r²SCAN run on Sc3Ni2Al in Fd-3m finished: Bader partial charge averaged over Sc sites = 1.23 e, Bader partial charge averaged over Ni sites = -2.00 e, Bader partial charge averaged over Al sites = 0.99 e
r²SCAN + spin-orbit coupling run on Ac₂F₅I in Immm finished: bandgap (r2SCAN, SOC included) = 5.14 eV